Calculated properties

r²SCAN run on amorphous In-Ga-Zn-O (In:Ga:Zn = 1:1:4), Zn atom (bonded to 4 O; 2.73 Å from the defect) at interstitial H (charge -1; as a hydroxyl; nearest metals Zn at 2.2 Å, Zn at 2.3 Å, In at 2.5 Å, Zn at 2.7 Å and Zn at 2.9 Å) (remark: not checked against measurements; a learned potential made the glass; metals trap two of the electrons, and in HSE06 such forms are almost never as stable as charge +1; includes a lasting rearrangement of the glass; without the cell's charged background, about 0.2 eV higher per unit of positive charge; with the core hole its sign may differ) finished: Zn 1s BE shift (initial state only) vs. mean Zn BE of the defect-free film = -0.23 eV, initial-state chemical shift of the Zn 1s XPS binding energy from the same atom's defect-free value = 0.20 eV